Calculated properties

[PBEsol] Sc2MoGa5 (I4mm): intrinsic resistivity at 300 K = 68.6 micro-ohm cm
[r2SCAN] Y2ScNiCu2Al3 (Amm2): intrinsic resistivity at 300 K = 33.2 micro-ohm cm
[PBEsol] RhCu2Al3 (P-3m1): intrinsic resistivity at 300 K = 8.4 micro-ohm cm
[r2SCAN] InGaTe2 (P4/mmm), at 1.5 GPa: intrinsic resistivity at 300 K = 26.7 micro-ohm cm
[r2SCAN] Ir2PdSi2 (P4/mbm), on the lattice of Co2PdSi2: intrinsic resistivity at 300 K = 9.7 micro-ohm cm
[r2SCAN] NiCuAl (Imm2), on the lattice of PtCuAl: intrinsic resistivity at 300 K = 10.1 micro-ohm cm
[PBEsol] Sc2TiRu3Si3 (Amm2): intrinsic resistivity at 300 K = 67.0 micro-ohm cm
[PBEsol] L21 MgSnNi2: intrinsic resistivity at 300 K = 8.2 micro-ohm cm
[r2SCAN] Ta2Mo3N5 (P-6m2): intrinsic resistivity at 300 K = 57.1 micro-ohm cm
[r2SCAN] Zr3N (R-3c): intrinsic resistivity at 300 K = 67.3 micro-ohm cm
[PBEsol] CaRuNiSi2 (I-4m2): intrinsic resistivity at 300 K = 13.4 micro-ohm cm
[r2SCAN] LaCuIn3 (I4mm): intrinsic resistivity at 300 K = 21.2 micro-ohm cm
[r2SCAN] TaNbCSn (P-3m1), on the lattice of VNbCSn: intrinsic resistivity at 300 K = 14.1 micro-ohm cm
[r2SCAN] NbW3Si8 (Pmmm): intrinsic resistivity at 300 K = 22.9 micro-ohm cm
[r2SCAN] BaCa (Pmmn) (remark: doubtful): intrinsic resistivity at 300 K = 89.6 micro-ohm cm
[PBEsol] Sc4ZrRh (P4/mmm): intrinsic resistivity at 300 K = 66.6 micro-ohm cm